{"formula": "monoclinic BaRh2Si9", "sg": "No. 15", "case": "excess electron self-trapped as a small polaron", "xc": "DFT (r2SCAN)", "remark": "no self-trapped carrier was found", "trapping energy [eV]": 0.00}
{"formula": "CaLa2Se3", "sg": "P-3m1", "case": "(10-12) surface, ending in CaLa2Se3 over CaLa2Se3", "xc": "r²SCAN+rVV10", "work function [eV]": 2.30}